DFT results

Task: estimate the r2SCAN-L result for ZnSe (space group Fm-3m).
Answer: formation energy -0.48 eV/atom
Measurements on ZnSe (F-43m) find a formation enthalpy of -159.1 kJ/mol (298 K).